crystal & system & functional & remark & Zn 2p3/2 relative binding energy (substrate line set to zero) [eV] & initial-state component of the Zn 2p3/2 binding energy shift with respect to the substrate line [eV] & core-hole screening contribution to the Zn 2p3/2 BE shift relative to the substrate signal [eV] \\
\hline
amorphous InGaZnO4 with 6.9 OH per nm² & surface Zn atom (bonded to 3 O, and to F of the adsorbate; 1.4 Å below the adsorbate-free surface's top heavy atom) beside reacted NF3 (split into FNO (with O from the slab, with no bond to the surface), F (on Ga and Zn) and F (on Ga)), coverage 0.86 per nm² & r²SCAN ΔSCF on r²SCAN+rVV10 geometries & its lab check passed, but had no case like this; one small patch, and a learned potential made the glass; the surface is metastable, as it has a lower form; other products may be lower & 0.77 & 0.25 & 0.52 \\